Simulation summary

Crystal; Space group; Theory; Result
BaCaB4C4; #125; r2SCAN; "calculated density 3.75 g/cm^3; decomposition energy (negative if stable) 14 meV per atom; cohesive energy Ec 6.30 eV/atom"
PdAgGa2; #136; r2SCAN; volume 17.8 Å3/atom